Computed values

HSE06 on r²SCAN geometries gives an O atom (bonded to 3 Ga; 2.94 Å from the defect) at an O vacancy holding one H (charge +1; as H on metal; the missing O was bonded to 1 Ga and 2 Zn; nearest metals Ga at 1.8 Å, Zn at 2.1 Å, Zn at 2.8 Å, In at 3.1 Å and Ga at 3.7 Å) in amorphous InGaZnO4 with a low mass density of 4.75 g cm⁻³ (remark: such values missed their lab check; a learned potential made the glass) a ¹⁷O quadrupolar coupling constant C_Q of 5.48 MHz.